{"compound": "LaMgPdSn₂", "space_group": "I4̄m2, No. 119", "method": "DFT-r2SCAN", "g(EF) [per eV per atom]": 0.26}